Simulation summary

| compound | case | functional | remark | log10 of the uptake rate on W(110) over that on HfO2 (150 °C) | log10 of the uptake rate on W(110) over that on HfO2 (250 °C) |
|---|---|---|---|---|---|
| clean tungsten (110) versus OH-terminated amorphous HfO$_{2}$ (6.7 OH/nm²) | initial uptake of tetrakis(dimethylamido)hafnium after the inhibitor iodoethane (100 Pa; a layer with a one-molecule gap in each cell wherever it stays), 10 Pa precursor partial pressure | transition-state theory on optB88-vdW//r2SCAN+rVV10 (no better than guessing on published processes) | r2SCAN+rVV10 missed its lab check on sticking probabilities; first steps on ideal surfaces, not a film's selectivity; one patch of a glass that a learned potential made; this approach missed its lab check on selectivity; uptake on HfO2 may be too low; uptake on W(110) may be too high | -8.6 | -9.0 |